Calculated properties

Compound, System, Theory, Remark, Result
Cl substituting for Sc at the Σ3 (112)[1-10] symmetric tilt grain boundary in L12 Al3Sc, "substituting for Sc 0.3 Å from the boundary plane, one solute atom per 1.64 nm²", r2SCAN meta-GGA, not checked against measurements; the solute relaxes over 1 Å off that site, segregation energy from substitutional solution in the Al3Sc bulk (negative when the solute is bound) -1.72 eV
Cl_Sc at the Al3Sc(111)//Ru(0001) CSL interface, "interface of 3:13 surface cells, lattices rotated 16.1° relative to each other, Ru strain components 2.7% and 2.7%, one Sc atom per 0.87 nm² replaced by the solute at 1.2 Å from the interface", r2SCAN meta-GGA, "not checked against measurements; an idealized interface, with no sites tried inside the Ru", segregation energy from substitutional solution in the Al3Sc bulk (negative when the solute is bound) -1.28 eV
Cl substituting for Al at the coincidence interface of Al3Sc(111) with Si-terminated 3C-SiC(111), "areal solute density 1/1.16 nm⁻², commensurate 4:13 surface cells, θ = 13.9°, ε(SiC) = 4.1%, 4.1%", RPBE, "not checked against measurements; an idealized interface, with no sites tried inside the SiC", "segregation energy at the most stable site, relative to a substitutional site in bulk Al3Sc (negative = favorable segregation) -1.42 eV"
Cu substituting for Sc at the coincidence interface of Al3Sc(111) with two sheets of graphene, "substituting on the most open Sc site, one solute atom per 0.87 nm², matched at 3:16 surface cells, rotated by 30°, graphene strained by 1.8% and 1.8%", r2SCAN+rVV10, "not checked against measurements; an idealized interface, with no sites tried inside the graphene", segregation energy from substitutional solution in the Al3Sc bulk (negative when the solute is bound) -0.59 eV
chlorine on Al sites in the Al3Sc(111) / N-terminated WC-type TaN(0001) coincidence interface, "on the highest-compression Al site, 1 solute per 0.87 nm², 1:4 surface-cell ratio, 0° in-plane rotation, TaN under -1.6% and -1.6% strain", r2SCAN meta-GGA, "not checked against measurements; an idealized interface, with no sites tried inside the TaN", segregation energy from substitutional solution in the Al3Sc bulk (negative when the solute is bound) -1.06 eV
Si at the Al site in the (111)-oriented Al3Sc/TiN coincidence-lattice interface with N-terminated TiN, "areal solute density 1/0.87 nm⁻², commensurate 1:4 surface cells, θ = 0°, ε(TiN) = -3.4%, -3.4%", r2SCAN meta-GGA, "not checked against measurements; an idealized interface, with no sites tried inside the TiN", "segregation energy at the most stable site, relative to a substitutional site in bulk Al3Sc (negative = favorable segregation) -0.18 eV"
Si substituting for Al at the coincidence interface of Al3Sc(111) with Ti(0001), "one solute atom per 0.87 nm², matched at 1:4 surface cells, rotated by 0°, Ti strained by -1.6% and -1.6%", DFT (PBEsol), "not checked against measurements; an idealized interface, with no sites tried inside the Ti; a lower structure may exist; a lower, rearranged form isn't counted", "segregation energy at the most stable site, relative to a substitutional site in bulk Al3Sc (negative = favorable segregation) -0.43 eV"
Al3Sc(111)/O-terminated α-quartz SiO2(0001) coincidence interface with P substituted on Al sites, "areal solute density 1/0.87 nm⁻², commensurate 3:4 surface cells, θ = 30°, ε(SiO2) = 1.7%, 1.7%", RPBE, "not checked against measurements; an idealized interface, with no sites tried inside the SiO2; the partner has distorted; a lower structure may exist", "segregation energy at the most stable site, relative to a substitutional site in bulk Al3Sc (negative = favorable segregation) -1.72 eV"